Q: What does DFT-PBEsol give for GaPdCa [#14]?
A: The B0 is 64 GPa.

Task: estimate the DFT-r2SCAN result for lanthanum tantalate [#61].
Answer: calculated lowest direct band-gap energy E_dir 3.229 eV

Task: estimate the DFT-r2SCAN result for Fe3Co3Pd2 [P4mm] (at 3 GPa).
Answer: average DOS within approximately ±0.2 eV of the Fermi level 0.451 states/eV per atom, spin polarization near the Fermi level -45.05 % and maximum local spin moment 3.126 Bohr magnetons

Task: estimate the DFT-r2SCAN result for Sn2In3Co4Sb [#156].
Answer: crystal density 8.463 g/cm³, mean nearest-neighbour distance 2.522 angstrom, cell parameter a 4.016 angstrom, cell parameter along the c axis 13.19 angstrom and average of the 8 shortest interatomic distances from the Co site 2.634 angstrom

Q: What does DFT-HSE06 give for Ga3Al2P4As [R3m] (+1% biaxial strain in the (0001) plane)?
A: The calculated Eg is 2.02 eV.

Q: What does Hartree-Fock give for V4MgCaO10 [#38]?
A: The net spin moment is 0.25 μB per atom.

Q: What does DFT (LDA) give for CaK2Se2 [P-3m1] (+0.8% biaxial strain in the (10-10) plane)?
A: The E(ε) − E(0) is 0.494 meV per atom and the mean biaxial stress (tension positive) is 0.331 GPa.

Q: What does DFT-HSE06 give for TaAuH6 [#166]?
A: The calculated Eg is 0.00 eV.